First-principles data

A neutral Ag vacancy defect in trigonal Ag3Pt2Sc3 (P31m) (24-site supercell) was studied in DFT (PBEsol), where its mean density of states in a window of roughly ±0.4 eV centred on EF equals 0.623 states/eV per atom. A neutral Sc vacancy (5-fold site) in Sc8As3PTe3 (R-3m) (30-atom cell) was studied in DFT (PBEsol) (remark: doubtful: the average over energy may be far from the value at the Fermi level itself, and can even change the other way), where its mean density of states in a window of roughly ±0.4 eV centred on EF equals 0.546 states/eV per atom. A neutral Si vacancy defect in inverse Heusler CoFe2Si (32-site supercell) was studied in HSE06 hybrid DFT (remark: doubtful: the run may have ended in a false, metastable or unconverged electronic or spin state), where its mean density of states in a window of roughly ±0.4 eV centred on EF equals 0.363 states/eV per atom, its spin polarization near the Fermi level equals -17.53 %, its net spin magnetic moment per cell equals 50.12 μ_B and its maximum site-projected spin moment equals 3.099 μ_B. hexagonal PbMnSc (P-62m) was studied in r2SCAN meta-GGA, where its mean density of states in a window of roughly ±0.4 eV centred on EF equals 0.837 states/eV per atom, its spin polarization near the Fermi level equals -44.76 % and its maximum site-projected spin moment equals 3.361 μ_B. Within DFT (PBEsol), SrMo6PS7 (P1) (middle pair) (remark: doubtful: the cells may differ in a second way, such as a distortion that only some of them made, so their differences needn't come from the stated change) is found to have a mean density of states in a window of roughly ±0.4 eV centred on EF of 0.491 states/eV per atom. Within DFT (PBEsol), a neutral Fe vacancy defect in monoclinic Fe2Y3Ge7 (P2/m) (24-site supercell) is found to have a mean density of states in a window of roughly ±0.4 eV centred on EF of 0.586 states/eV per atom. Within r²SCAN+SOC, As incorporated on the C sublattice (site 6 of 6) in triclinic GeSi3C3Sn (P1) (site fraction 1/12) is found to have a mean density of states in a window of roughly ±0.4 eV centred on EF of 0.132 states/eV per atom. In incorporated on the Y sublattice (site 1 of 2) in monoclinic Y6SiS5 (C2/m) (site fraction 1/18) was studied in WC, where its mean density of states in a window of roughly ±0.4 eV centred on EF equals 0.348 states/eV per atom.